First-principles data

With r2SCAN meta-GGA, we obtain for the V_Ba (q = 0) defect in BaO6Br2 (C2/c, monoclinic) (36-atom cell, from the pure elements) a defect formation energy of 12.5 eV.
With r2SCAN meta-GGA, we obtain for the V_O (q = 0) defect (next to 1 Sb) in Ba4NiSbO8 (Cmmm, orthorhombic) (28-atom cell) a mean outward shift of the defect site's first shell of neighbours of 0.024 Å and a largest shift of a host atom of 0.085 Å.
Calculations on YRu2GeC (Cmcm) with BLYP (remark: doubtful: it includes the strain energy of another functional's geometry) yield an energy of formation of -0.5 eV per atom.
Calculations on Nb4Rh5As5 (C2) with DD-RSH-CAM yield a calculated widest gap near the Fermi level of 1.294 eV and a calculated gap between filled and empty levels of 1.294 eV.
With DFT-LDA, we obtain for a (11-20)-oriented cadmium cyanamide surface (R-3m, rhombohedral) (12.3 Å film) an electron affinity of 3.2 eV.
With MS-PBEl, we obtain for BaLaTe2 (R3m, rhombohedral) a density of states within about 0.4 eV of the Fermi level of 0.517 states/eV per atom.
With HSEsol+SOC, we obtain for a (10-10)-oriented TaMo5 surface (P-3m1, trigonal) (11.6 Å film) a density of states within about 0.2 eV of the Fermi level of 0.495 states/eV per atom.
Calculations on a (110)-oriented MnSn4Te5 surface (I4, tetragonal) (6.9 Å film) with PET-OMat-S (machine-learned potential) (remark: not the ground state) yield a surface energy of 0.2 J/m².
Calculations on a neutral Ta vacancy (site 1 of 2) in TaNbN2 (P-62m) (36-atom cell) with r2SCAN meta-GGA yield a density of states within about 0.4 eV of the Fermi level of 0.189 states/eV per atom.
With DFT (PBEsol), we obtain for Pd3AuBi2Sb6 (R-3, rhombohedral) an elastic constant C33 of 120.8 GPa, an elastic constant C44 of 36.96 GPa, a Poisson's ratio (Hill average) of 0.355, a longitudinal speed of sound in a polycrystal of 3.703 km/s, a transverse speed of sound in a polycrystal of 1.756 km/s and an elastic Debye temperature of 204.9 K.
With PBEsol+SOC, we obtain for the Ce_La defect in Mg2LaNbN4 (Pmn2_1, orthorhombic) (1 in 4) a net spin moment of the cell of 0.948 μB, a largest spin moment on one atom of 0.719 μB and a largest orbital moment on one atom, in size of 0.639 μB.
With HSE06 hybrid DFT, we obtain for the Ti_Sr defect in tetragonal strontium molybdate (1 in 8) a calculated widest gap near the Fermi level of 3.367 eV, a calculated gap between filled and empty levels of 1.634 eV, a net spin moment of the cell of 2 μB and a largest spin moment on one atom of 1.511 μB.
With r2SCAN+SOC, we obtain for the V_Y (q = 0) defect in Y2PdCu3Ga4 (P-4m2, tetragonal) (30-atom cell, from the pure elements) (remark: doubtful: it includes the strain energy of another functional's geometry) a defect formation energy of 4.1 eV.
With DFT (PBEsol), we obtain for vanadium on the Mn site in Ti2MnFePt2Ga2 (P-4m2, tetragonal) (1 in 4) a substitution energy of 0.4 eV.
With r2SCAN meta-GGA, we obtain for MgFe4Rh5 (P4/mmm, tetragonal) an elastic constant C13 of 131.7 GPa, an elastic constant C33 of 279.8 GPa, an elastic constant C44 of 115.0 GPa, a largest spin moment on one atom of 3.477 μB, a Poisson's ratio (Hill average) of 0.278 and a longitudinal speed of sound in a polycrystal of 5.863 km/s.
With DFT (PBEsol), we obtain for a (11-20)-oriented NaBC surface (P6_3/mmc, hexagonal) (7.0 Å film) an ionization potential of 3.1 eV.
Calculations on BeZn2S3 (Imm2, orthorhombic) with DFT (PBEsol) yield a volume of 17 Å³ per atom.
Calculations on a (100)-oriented CoPtCu2 surface (I4/mmm, tetragonal) (7.3 Å film) with PBEsol+DMFT yield a largest lasting moment of a d shell in the paramagnet of 1.890 μB and a largest instantaneous moment of a d shell of 1.968 μB.
With r2SCAN meta-GGA, we obtain for a (001)-oriented ferric vanadate-IV surface (4.8 Å film) (remark: not the ground state) an electron affinity of 6.4 eV.
With r2SCAN+D3(BJ)-ATM, we obtain for the (10-10) surface of Ta2W9Mo (P-3m1) (3.9 Å film) a surface energy of 3.8 J/m².
Calculations on a (100)-oriented Cs2AgAuCl2Br4 surface (I4/mmm, tetragonal) (15.1 Å film) with r2SCAN+D3(BJ)+SOC (remark: doubtful: it includes the strain energy of another functional's geometry) yield a surface energy of 0.2 J/m².
Calculations on Au3CuGa2 (Pmmn, orthorhombic) with PET-MAD-S 1.6 (machine-learned potential) yield a lowest optical phonon at the zone centre (negative if imaginary) of 34.89 cm⁻¹.
Calculations on Pt2Pd5Al (Pbam, orthorhombic) with DFT (PBEsol) yield a density of states within about 0.4 eV of the Fermi level of 1.035 states/eV per atom.
Calculations on Rh2In3 (P-3m1) with DFT (PBEsol) yield a volume of 19 Å³ per atom.